Calculated properties

The (11-20) face of CaAg2S2 (P-3m1) (t_film = 10.3 Å) was studied in HISS, where its computed direct gap E_g,dir equals 2.398 eV.
Rb2Se5 (C2/m) was studied in HSE12, where its computed direct gap E_g,dir equals 2.113 eV.